Q: What does DFT-r2SCAN give for trigonal ordered Mg0.8Cd0.2S (P3m1, trigonal)?
A: The cadmium 4d occupation number per atom is 10, the cadmium 4d band centre (filled states only, valence band top at zero) is -7.43 eV, the sulfur 3p occupation number per atom is 5.4 and the sulfur 3p band centre (filled states only, valence band top at zero) is -1.98 eV.

Q: What does r2SCAN+rVV10 give for RbGaTe (Cmcm)?
A: The ΔEf is -0.72 eV per atom.